First-principles data

formula; functional; remark; result
melt-quenched amorphous As0.44Se0.36Ge0.2; r2SCAN+rVV10; a learned potential made the glass; "harmonic phonon specific heat at 100 K 0.219 kJ/(kg K); harmonic phonon specific heat at 150 K 0.267 kJ/(kg K); harmonic phonon specific heat at 200 K 0.291 kJ/(kg K); harmonic phonon specific heat at 250 K 0.303 kJ/(kg K); harmonic phonon specific heat at 300 K 0.310 kJ/(kg K); harmonic phonon specific heat at 400 K 0.318 kJ/(kg K)"
melt-quenched amorphous Sn0.8Al0.2Ox; r2SCAN+rVV10; a learned potential made the glass; "harmonic phonon specific heat at 500 K 0.487 kJ/(kg K); harmonic phonon specific heat at 600 K 0.505 kJ/(kg K)"